Pb2(SeO4)F2 (C2/c, no. 15) was studied in r2SCAN meta-GGA, where its VB1–VB2 splitting equals 0.60 eV.